Simulation summary

Crystal & Symmetry & Case & Method & Remark & Result \\
\hline
monoclinic CGe8Si7 & No. 8 & uniaxial strain ∥ [001]: -0.8% & DFT (PBE) & - & electronic density of states near the Fermi level (within about 0.4 eV) 0.075 states/eV per atom \\
HfPtS4 & P2/m & - & r2SCAN+D3(BJ) & - & calculated band-gap energy 0.98 eV \\
orthorhombic Cl3P3Sb2V2 & No. 25 & - & MACE-MPA-0 (machine-learned potential) & - & V/N 24.8 Å3/atom \\
KFeSSe & Cc & +1.2% biaxial strain in the (001) plane & DFT (PBEsol) & not the ground state & V/N 24.5 Å3/atom \\
orthorhombic Ge3N2O3 & No. 36 & - & mBJ & - & calculated band-gap energy 2.88 eV \\
tetragonal ordered Cd0.2Zn0.8Te & No. 119 & - & MACE-MPA-0 (machine-learned potential) & - & V/N 31.1 Å3/atom \\
tetragonal PtScTaZn & No. 99 & - & PW91 & - & electronic density of states near the Fermi level (within about 0.2 eV) 0.702 states/eV per atom; average Fermi velocity 3.682 10⁵ m/s \\
tetragonal O2Si & No. 136 & lattice fixed to that of GeO2 & DFT (PBE) & - & average nearest-neighbour interatomic distance 1.873 angstrom; ⟨d⟩ from the Si site to its 6 NNs 1.913 angstrom \\
trigonal In3Ni2 & No. 164 & pressurized to 4 GPa & DFT (PBEsol) & - & relative change in volume ΔV/V0 -3.277 % \\
CoNi3Ge2Si2 & Pm & +0.5% biaxial strain in the (001) plane & DFT (PBEsol) & - & electronic density of states near the Fermi level (within about 0.2 eV) 0.284 states/eV per atom; energy relative to the unstrained structure 0.551 meV per atom; avg. in-plane stress (+ = tension) 1.427 GPa \\
rhombohedral HfO6Pb2Ti & No. 160 & - & SevenNet-0 (machine-learned potential) & - & wavenumber of the lowest-lying optical phonon at the Brillouin zone centre (negative if imaginary) -62.22 cm^-1 \\
zincblende NV & - & - & DFT (r2SCAN) & not the ground state; doubtful: it includes the strain energy of another functional's geometry & energy relative to the WC-type phase 299.5 meV per atom \\
hcp Os & - & pressurized to 2.5 GPa & DFT (r2SCAN) & - & relative change in volume ΔV/V0 -0.565 % \\
Hf2Si3C5 & R3m & - & optB88-vdW & - & V/N 12.7 Å3/atom \\
bcc In & - & - & DFT (r2SCAN) & - & electronic density of states near the Fermi level (within about 0.2 eV) 0.455 states/eV per atom; average Fermi velocity 15.49 10⁵ m/s; elastic tensor component C11 35.79 GPa; elastic tensor component C12 41.35 GPa; elastic tensor component C44 6.47 GPa \\
Li2TaSbO6 & R3 & at 9 GPa & DFT (PBE) & - & unit-cell edge length a 5.073 angstrom; unit-cell edge length c 13.62 angstrom; mass density 6.773 g/cc; average nearest-neighbour interatomic distance 1.942 angstrom; minimum distance from Sb to its nearest neighbors 1.959 angstrom; longest Sb–neighbour distance in the first coordination sphere 2.008 angstrom \\